Q: What does ωB97M-V//ωB97X-D3(BJ) give for the gas-phase dissociative ionization e⁻ + TeH(OSiMe3) → TeH + OSiMe3⁺ (rearranged) + 2 e⁻ (remark: not checked against measurements)?
A: The thermochemical threshold E$_{th}$(0 K) is 8.53 eV.

Q: What does r²SCAN-D4//ωB97X-D3(BJ) give for the gas-phase ion-pair formation e⁻ + Hf(NH2)(NMe2)3 → Hf(NH2)(NMe2)2⁺ + NMe2⁻ + e⁻ (remark: not checked against measurements)?
A: The thermochemical threshold E$_{th}$(0 K) is 8.86 eV.

Task: estimate the B2GP-PLYP-D3(BJ)//ωB97X-D3(BJ) result for the gas-phase dissociative electron attachment e⁻ + SiMe2(vinyl) → SiMe(vinyl)⁻ + CH3 (remark: not checked against measurements).
Answer: thermochemical threshold E$_{th}$(0 K) 1.92 eV

Q: What does CCSD(T)//ωB97X-D3(BJ) give for e + SnH(OH)3 → OH + SnH(OH)2+ + 2e (dissociative ionization, gas phase) (remark: not checked against measurements)?
A: The thermochemical threshold E$_{th}$(0 K) is 11.64 eV.

Q: What does ωB97M-V//ωB97X-D3(BJ) give for the gas-phase dissociative electron attachment e⁻ + TiF3(NH2) → TiF2(NH2) + F⁻ (remark: not checked against measurements)?
A: The thermochemical threshold E$_{th}$(0 K) is 2.30 eV.

Task: estimate the PBE0-D3(BJ)//ωB97X-D3(BJ) result for the gas-phase dissociative electron attachment e⁻ + SiMe(NH2) → SiMe + NH2⁻ (remark: not checked against measurements).
Answer: thermochemical threshold E$_{th}$(0 K) 3.85 eV

Q: What does r²SCAN-D4//ωB97X-D3(BJ) give for the gas-phase ion-pair formation e⁻ + Hdmae → (CH3)2NCHCH2OH⁺ + H⁻ + e⁻ (parent molecule: 2-dimethylaminoethanol) (remark: not checked against measurements)?
A: The thermochemical threshold E$_{th}$(0 K) is 8.43 eV.

Task: estimate the PBE0-D3(BJ)//ωB97X-D3(BJ) result for the gas-phase DEA reaction SiH$_2$F$_2$ + e⁻ → SiHF$_2$ + H⁻ (remark: not checked against measurements).
Answer: thermochemical threshold E$_{th}$(0 K) 3.28 eV